First-principles data

Task: estimate the HSE result for NaAgO (space group I4/mmm, No. 139).
Answer: calculated E_g 2.40 eV

Task: estimate the r²SCAN result for a (11-21)-oriented surface of MnAl5 (space group P-62m, No. 189).
Answer: surface energy γ 1.14 J/m²

Task: estimate the r²SCAN result for NaIn3As2Se2 (space group P-4m2).
Answer: ε_∞ (r2SCAN) 7.64

Q: What does r²SCAN give for ScNiSn (space group Pnma, No. 62)?
A: The net spin moment is 0.00 μB per atom.